First-principles data

Crystal; Theory; Remark; Electron injection barrier [eV]; Hole injection barrier [eV]
IrO2 on CdSe(0001); r2SCAN with HSE06 band edges; "this method failed a lab check: a barrier's change between two contacts on one III–V crystal; this method failed a lab check: a barrier's change between two nitrides or other such compounds on Si or Ge"; 0.17; 1.24